At the PBEsol level, Ga₃P₂As in Imm2 shows a K_0 of 80 GPa.
At the PBEsol level, RbKNaRhH₆ in P3m1 shows a K_0 of 14 GPa.
According to vdW-DF3-opt1, LaSc₂In₃ in P4/mmm (remark: without LO-TO splitting) has an ω_max(Γ) of 192 cm^-1.
According to EAM (force field), CoNiCu4 in P2/m has a cell volume per atom of 11.6 Å³ per atom.
According to PBEsol, ZrIn2Si in I4/mmm has a density of electronic states g(E) within roughly 0.2 eV on either side of the Fermi level of 0.526 states/eV per atom, a mean carrier speed at the Fermi energy of 5.317 10⁵ m/s, a G_H of 45.88 GPa, an E_VRH of 119.2 GPa, a second-order elastic constant C11 of 164.6 GPa and a second-order elastic constant C12 of 106.7 GPa.
At the r²SCAN level, Pb₃Sn₂SeTe₄ in R3̄m (remark: doubtful) shows an electron effective mass of 0.14 m_e.
At the LAK level, Li₂PbBr₄ in C2/m (remark: doubtful: it includes the strain energy of another functional's geometry) shows a ΔE_f of -1.61 eV/atom.
According to TPSS, ilmenite cadmium metastannate in R3̄ (-1.2% equibiaxial strain in (101̄0)) has a computed minimum direct energy gap of 1.412 eV. When unstrained CdSnO3 (ilmenite, R-3) is measured, the band gap is 3.07 eV.
According to MS2, MgBeCu₂F₈ in P1̄ (remark: doubtful: it includes the strain energy of another functional's geometry) has an alloy formation enthalpy from the P21/c parent compounds MgCuF₄ and BeCuF₄ of 8.641 meV atom⁻¹.
According to r²SCAN, TiNbVW in F4̄3m (-1.5% equibiaxial strain in (001)) has a density of electronic states g(E) within roughly 0.2 eV on either side of the Fermi level of 1.570 states/eV per atom, a mean carrier speed at the Fermi energy of 3.911 10⁵ m/s, a strain energy E_s of 5.478 meV atom⁻¹ and a mean biaxial stress (tension positive) of -3.886 GPa.
At the HSE06 level, CaMnSi₂O₆ in R3̄ (uniaxial [112̄0] strain of -1%) shows a largest atomic spin magnetic moment of 4.484 μ_B, a strain energy E_s of 0.461 meV atom⁻¹ and a stress along the uniaxial loading direction (positive for tension) of -1.152 GPa.
At the PBEsol level, Mn₂OSe in P3m1 (at a pressure of 1 GPa) (remark: without LO-TO splitting) shows an ω_max(Γ) of 606 cm^-1.
According to r²SCAN, SnPb5S2Te4 in Cm has a m_h* (harmonic average over directions) of 0.170 m_e.
According to HSE06, CaYCu₄ in F4̄3m has a K_0 of 67 GPa.
At the mBEEF level, PtNiAl₂ in Fm3̄m shows a density of electronic states g(E) within roughly 0.2 eV on either side of the Fermi level of 0.369 states/eV per atom and a mean carrier speed at the Fermi energy of 8.311 10⁵ m/s.
According to PBEsol, Mg₃SnSe₄ in P4/mmm (in the Mg₃SnS₄ lattice) has a density of electronic states g(E) within roughly 0.2 eV on either side of the Fermi level of 0.033 states/eV per atom.
According to PBEsol, LaCd in Cmcm has a ν_VRH of 0.314, a speed of sound (longitudinal, polycrystalline) of 2.882 km s⁻¹, a transverse sound velocity v_t of the polycrystalline aggregate of 1.501 km s⁻¹ and a θ_D from the mean sound velocity of 164.3 K.
According to r2SCAN+D3(BJ), vacancy-ordered double perovskite rubidium hexachlorostannate in Fm3̄m (uniaxial [001] strain of +2%) has an ε(0) of 6.1.
At the SevenNet-l3i5 (machine-learned potential) level, ordered PtCo₂Al₀.₅Ga₂.₅ in I4/mmm shows a lowest optical-branch frequency at the BZ center (negative for an imaginary mode) of 38.30 cm^-1.
According to r²SCAN, TiMo₂B₄ in Immm has a room-temperature resistivity of 12.5 micro-ohm cm.
At the r2SCAN+D3(BJ) level, TlIn₃H₄O₄ in P1 shows a ΔE_f of -0.73 eV/atom.
At the PBEsol level, Sc₂SnSe in R3̄m shows a ΔE_f of -1.15 eV/atom.
At the r²SCAN level, RbPbSbBr₆ in P312 shows a cell volume per atom of 40.9 Å³ per atom.
At the optB88-vdW level, TiAu₄Ag in C2/m (remark: doubtful: it includes the strain energy of another functional's geometry) shows a ΔE_f of -0.20 eV/atom.